PBEsol on HSE06 geometries gives the vacancy–S complex (Vac_{B}–S_{N}) in c-boron nitride (charge -1, spin 1/2, about C3v symmetry, nucleus: B with 4 N at 1.49 to 1.58 Å, 2.83 Å from the atom with the most spin, mean of 6 alike) an a_iso(¹¹B) of -3.79 MHz, a dipolar hyperfine coupling T of ¹¹B (A∥ = a_iso + 2T) of 0.87 MHz, a boron-11 quadrupole coupling constant (QCC) of -0.88 MHz and a Voronoi spin population of the atom of -0.001 electrons.